Calculated properties

Formula, Space group, System, Method, E_sol(Re_Sc) [eV], Enthalpy of solution of Re substituting for Sc at the solubility limit [eV], Re_Sc defect relaxation volume ΔV_rel [Å3], Binding energy between a vacancy and substitutional rhenium on the scandium site [eV]
Sc2C, P-3m1, dilute Re solute, r2SCAN meta-GGA, 0.97, 1.42, -11.9, -0.44